{"formula": "Sn2SSe3", "sg": "Pmn21, #31", "case": "free-standing 2D crystal, 1L", "xc": "HSEsol", "calculated band-gap energy [eV]": 1.52}
{"formula": "Ni8Sb", "sg": "I4/mmm, #139", "case": "(101)-oriented surface, slab thickness = 12.9 Å", "xc": "HSE", "magnetization M [μB per atom]": 0.66}